r2SCAN+rVV10 predicts that the reaction F* + HfCl4 → Cl* + HfFCl3 at a full inhibitor layer of aniline (bound by aniline → aniline*; 3.3 per nm²), less one molecule per cell, on a-HfO$_{2}$ with 6.7 F/nm² (slab cell with a surface area of 1.19 nm²) (remark: not checked against measurements; one patch of a glass that a learned potential made; the slab has a lower form) has a ΔE‡ relative to the separated reactants of -1.36 eV, a transition-state energy relative to the adsorbed state of 0.01 eV, a ΔE$_{TS}$, inhibited minus uninhibited surface, each at its best site of -0.23 eV, an adsorbed-product state energy with respect to the isolated reactants of -2.31 eV and an energy of the separated products relative to the separated reactants of -0.11 eV.